Calculated properties

[r²SCAN+U] Ta2MnZn2O8 [C2/c, monoclinic], 600 K: cutoff frequency for 50% of the phonon heat transport in 100 nm grains = 57 cm⁻¹, cutoff frequency for 90% of the phonon heat transport in 100 nm grains = 249 cm⁻¹